- CuAl2 [I4/mcm, tetragonal], one Ar atom captured by the Cu monovacancy, Ar coordinated by 11 Al and 3 Cu, one Al atom displaced from its own site onto the Cu sublattice: r²SCAN lowest of the three local vibrational mode energies of Ar (host atoms fixed) 22 meV, intermediate ħω of the three localized Ar modes in a rigid host lattice 22 meV, ħω_max of the three Ar modes (fixed host) 27 meV